First-principles data

r2SCAN+rVV10 run on rhombohedral InNb4Te4Se4 (space group R3m) finished: elastic modulus c11 = 87.3 GPa, elastic modulus c12 = 48.1 GPa, elastic modulus c13 = 33.0 GPa, elastic modulus c33 = 108 GPa, elastic modulus c44 = 10.9 GPa, elastic modulus c14 = -4.3 GPa